1. amorphous silicon magnesium oxynitride (Mg/(Si+Mg) = 0.16, N/(N+O) = 0.69): r2SCAN+rVV10 (remark: a learned potential made the glass) density ρ 2.891 g cm⁻³, modulus of elasticity in tension 188 GPa, cation coordination number (mean) 4.13, mean bond distance 1.791 Å, formation energy per atom (E_form) -1.60 eV atom⁻¹
2. a-Ta0.79Si0.16Nb0.05O2.42: r2SCAN+rVV10 (remark: a learned potential made the glass) density ρ 6.501 g cm⁻³, modulus of elasticity in tension 86.6 GPa, cation coordination number (mean) 5.37, mean bond distance 1.912 Å, formation energy per atom (E_form) -2.99 eV atom⁻¹